Calculated properties

crystal	symmetry	system	functional	remark	result
zinc-blende Ge0.5Si0.5	-	As_{i}, μi = μi(pure element) for every species	HSE06	a lower state may be missing; not checked against measurements	midgap formation energy 3.97 eV; q minimizing the formation energy E_f(q) at EF = Eg/2 above the VBM 0.00 e; formation energy at the VBM for charge state +1 3.46 eV; formation energy at the VBM for charge state 0 3.97 eV; formation energy at the VBM for charge state -1 4.75 eV
3C-SiC	F-43m	Ti on Si's site, with the pure elements as reservoirs	rev-vdW-DF2 with HSE06 band edges	not checked against measurements	midgap formation energy 1.22 eV; q minimizing the formation energy E_f(q) at EF = Eg/2 above the VBM 0.00 e
tetragonal BaTiO3	P4mm	Fe_{Ti}, μi = μi(pure element) for every species	r²SCAN with HSE06 band edges	the perfect host is probably unstable at 0 K; not checked against measurements	midgap formation energy 5.92 eV; q minimizing the formation energy E_f(q) at EF = Eg/2 above the VBM -1 e
rutile SnO2	-	Cd_{Sn}, μi = μi(pure element) for every species	r²SCAN with HSE06 band edges	not checked against measurements	midgap formation energy 5.80 eV; q minimizing the formation energy E_f(q) at EF = Eg/2 above the VBM -1 e